DFT-PBEsol predicts that C1 Y1 (C2/m) has a volume per atom of 17.6 Å3/atom.
HISS gives the Ge(Al) defect (site 1 of 3) in Al10 Cu4 Ru1 (I4/mmm) (1 in 20) a density of states within about 0.4 eV of the Fermi energy of 0.267 states/eV per atom.
hybrid DFT (HSE06) predicts that Al1 Ba12 Zn2 (I4/m) has a calculated energy band gap of 0.00 eV.
PET-OMat-S (machine-learned potential) gives Cd6 Pb2 S1 Se4 Te3 (Fmm2) a volume per atom of 34.2 Å3/atom.